First-principles data

## P substituting for Al at the coincidence interface of RuAl(110) with Ti-terminated TiN(111), one solute atom per 1.64 nm², matched at 13:21 surface cells, rotated by 11.3°, TiN strained by 1.7% and -1.2%
r²SCAN results
remark: not checked against measurements; an idealized interface, with no sites tried inside the TiN; the conductor would break within itself first
free-surface segregation energy from a substitutional site in bulk RuAl (negative if bound) (solute on the TiN fracture surface): 1.08 eV

## substitutional S on Al sites at the RuAl(110)/TaN(0001) interface (WC-type TaN, Ta-terminated), 1.51 nm² of interface per solute atom, surface cell ratio 6:10, relative rotation 24.7°, residual TaN strain 1.6% / -0.5%
r²SCAN results
remark: not checked against measurements; an idealized interface, with no sites tried inside the TaN; the host has moments that may be an artifact; may not be fully relaxed; the conductor would break within itself first
free-surface segregation energy from a substitutional site in bulk RuAl (negative if bound) (solute on the TaN fracture surface): -2.17 eV